First-principles data

Ga3AlSb3As in Cm
functional: r2SCAN-L
volume: 27.4 Å³/atom